First-principles data

Formula, Space group, Method, Remark, Alloy formation enthalpy from the P6/mmm parent compounds Mn3CdGe2 and Re3CdGe2 [meV per atom]
Mn3Re3Cd2Ge4, Cmmm, HSE06 hybrid DFT, doubtful: the cell and its end members may not have kept one structure, -56.76